DFT results

O$_{8}$Si$_{3}$Zr in #65, neutral Si-site vacancy (V$_\text{Si}$) (site 2 of 2), 24 atoms per supercell by PBEsol (remark: doubtful: the moment doesn't fit the electron count, so bands are partly filled on this k-mesh) → total magnetization of the cell 2.304 Bohr magnetons, max. atomic spin moment m$_{s}$ 0.586 Bohr magnetons